DFT results

BaSr3Ge2 (Pmc21)
functional: DFT (r2SCAN)
elastic constant (C44): 16.4 GPa
elastic constant (C55): 23.5 GPa
elastic constant (C66): 15.9 GPa